Calculated properties

karrooite (magnesium dititanate) (space group Cmcm)
functional: GGA-PBEsol
remark: doubtful
effective mass of electrons: 1.74 m_0